Calculated properties

Task: estimate the r2SCAN meta-GGA result for Pt<sub>2</sub>Pd<sub>8</sub>Sn (C2/m).
Answer: formation energy -0.22 eV/atom

Q: What does r2SCAN meta-GGA give for Hf3Nb3CoSb2 (P-62m)?
A: The formation energy is -0.33 eV/atom.

Task: estimate the DFT-LDA result for Cs<sub>2</sub>CdGeS<sub>2</sub>O<sub>2</sub> (C2) (remark: doubtful: it includes the strain energy of another functional's geometry).
Answer: formation energy -1.33 eV/atom

Q: What does DFT (PBEsol) give for Co<sub>2</sub>NiAl<sub>4</sub> (R3m)?
A: The formation energy is -0.27 eV/atom.